{"formula": "SrZn2Al2", "sg": "I4/mmm", "xc": "DFT (r2SCAN)", "E_f [eV per atom]": -0.3}
{"formula": "Ca2AgNiN2", "sg": "Pmmm, #47", "xc": "DFT (r2SCAN)", "absorption cross section per particle volume (C_abs/V) for a small sphere immersed in water, 400 to 700 nm [μm²/μm³]": 15, "absorption cross section per particle volume (C_abs/V) for a small sphere immersed in water, 700 to 1350 nm [μm²/μm³]": 9.2}
{"formula": "K4CeAc3S8", "sg": "R-3m, #166", "xc": "r²SCAN+rVV10", "average Bader volume of K [Å³]": 21.7, "average Bader volume of Ce [Å³]": 21.1, "average Bader volume of Ac [Å³]": 25.0, "average Bader volume of S [Å³]": 37.1}
{"formula": "BaPtV2O8", "sg": "P-3, #147", "xc": "r²SCAN shifted to the HSE06 gap", "long-wavelength refractive index": 2.17, "electronic contribution to the dielectric constant": 4.69, "index of refraction at 589 nm": 2.26, "Δn (long-wavelength limit)": 0.012, "birefringence Δn at 589 nm": 0.040, "νd": 17}
{"formula": "Nb4ZnGaC2", "sg": "P-6m2", "xc": "DFT (r2SCAN)", "E_f [eV per atom]": -0.5}
{"formula": "Ca2Mn3CuGe4", "sg": "P-4m2, #115", "xc": "DFT (r2SCAN)", "3d-projected local density of states at the Fermi level per eV per calcium atom": 0.15, "3d-projected local density of states at the Fermi level per eV per manganese atom": 0.34, "3d-projected local density of states at the Fermi level per eV per copper atom": 0.093, "4s-projected local density of states at the Fermi level per eV per germanium atom": 0.018, "4p-projected local density of states at the Fermi level per eV per germanium atom": 0.20}
{"formula": "Ba3As2", "sg": "P-3m1, #164", "xc": "r²SCAN+rVV10", "calculated E_gap [eV]": 0.5}
{"formula": "Tl3HfSb3Se8", "sg": "R-3m, #166", "xc": "r²SCAN+rVV10", "E_f [eV per atom]": -0.6}